First-principles data

Within PBEsol, the (11-20) face of Hg2Zn3S5 (space group R3m) (3.9 Å slab) is found to have an E_vac − E_CBM of 3.85 eV. The (11-20) face of Zn2SSe (space group P3m1) (3.9 Å slab) was studied in LDA, where its E_vac − E_CBM equals 3.49 eV. Within rev-vdW-DF2, an ultrathin sheet of CdCoCl4 (space group C2/m) (1L) is found to have an E_vac − E_CBM of 6.26 eV. In the lab, the (110) surface of AlSb (F-43m) shows an electron affinity of 3.65 eV (single crystal, (110) face, photoelectric threshold minus gap). The (110) face of zinc-blende aluminium antimonide (6.5 Å slab) was studied in PBE, where its E_vac − E_CBM equals 4.84 eV.